Simulation summary

a free-standing (100) film of 6 cation layers cut from tetragonal (P42/nmc) HfO2, indexed on a 3.6 × 3.6 × 5.2 Å cell, bare; r2SCAN+rVV10 (remark: not checked against measurements); energy of the crystal that it was cut from relative to the bulk monoclinic (P21/c) phase 127.8 meV per cation
a free-standing (100) film of 10 cation layers cut from tetragonal (P42/nmc) Hf0.5Zr0.5O2, indexed on a 3.6 × 3.6 × 5.2 Å cell, Hf and Zr in alternate planes, bare; one-shot HSE06 on r2SCAN+rVV10 orbitals and geometries (remark: not checked against measurements); energy of the crystal that it was cut from relative to the bulk monoclinic (P21/c) phase 125.5 meV per cation
a free-standing (011) film of 8 cation layers cut from polar orthorhombic (Pca21) ZrO2, polar axis c, bare, faces named by its polarization as cut; HSE06 on r2SCAN+rVV10 geometries (remark: not checked against measurements); energy of the crystal that it was cut from relative to the bulk monoclinic (P21/c) phase 62.7 meV per cation